[ωB97M-V/C-PCM//B3LYP-D4] oxidative attack of Br2 on the Ga–As bond of the GaCl2(H2O)–AsH2 cluster model of GaAs in water, stepwise oxidation mechanism, 3 additional explicit waters, etchant concentration 1 mol/L (remark: this method missed its lab check; includes the metal's uptake of water; the metal may hold too few waters): Gibbs energy of the fourth transition state relative to the separated reactants (Ga-Br forms and As-Br breaks, 25 °C) = -91.6 kJ/mol, Gibbs energy of the fourth intermediate relative to the separated reactants (with the bond whole and a new group other than water on the metal after the oxidant has split, 25 °C) = -98.5 kJ/mol, Gibbs energy of the fifth intermediate relative to the separated reactants (with the bond whole and a new group other than water on the metal after the oxidant has split, 25 °C) = -120.1 kJ/mol, Gibbs energy of the sixth transition state relative to the separated reactants (As-Br forms and H transfer, 25 °C) = -94.6 kJ/mol, Gibbs energy of the sixth intermediate relative to the separated reactants (with the bond whole and a new group other than water on the metal after the oxidant has split, 25 °C) = -137.1 kJ/mol, Gibbs energy of the seventh transition state relative to the separated reactants (Ga-As breaks, 25 °C) = -128.1 kJ/mol
[r2SCAN-D4/SMD//B3LYP-D4] Si–O bond cleavage in Si(OH)3-OSn(OH)3 (tin silicate cluster model) by HF2⁻ in aqueous solution, 3 added explicit waters, c(etchant) = 1 mol/L, along the associative path (remark: this method missed its lab check; includes the metal's uptake of water; the metal may hold too few waters; forms with a further bridge, which can be much lower, were left out): G_rel of TS4 (Si-O scission, H transfer, T = 25 °C, isolated reactants as zero) = -35.4 kJ mol⁻¹, ΔG(separated reactants → product complex) at 25 °C = -71.5 kJ mol⁻¹
[r2SCAN-D4/SMD//B3LYP-D4] the aqueous cleavage of the Si-Si bond of Si(SiH3)F2-SiH3 (a cluster model of silicon) by water (helped by ethylenediamine), 3 further explicit waters, etchant at 1 mol/L, associative path (remark: this method missed its lab check): free energy of the H-transfer transition state TS4 relative to the isolated reactants at 25 °C = -20.2 kJ mol⁻¹, ΔG(separated reactants → product complex) at 25 °C = -139.3 kJ mol⁻¹
[r2SCAN-D4/SMD//B3LYP-D4] the aqueous cleavage of the Al-O bond of Al(OH)2(H2O)-OSi(OH)3 (a cluster model of a silicate of Al) by HF2⁻ with NH4⁺, 3 further explicit waters, etchant at 1 mol/L, its parts already together, a path on which the metal first binds the new group (remark: this method missed its lab check; in ωB97M-V/SMD it lies below a neighboring minimum, so is no barrier from that side; includes the metal's uptake of water; the metal may hold too few waters; forms with a further bridge, which can be much lower, were left out): Gibbs free energy change at 25 °C on going from the separated reactants to transition state 4 (breaking of the Al-O bond) = -53.0 kJ mol⁻¹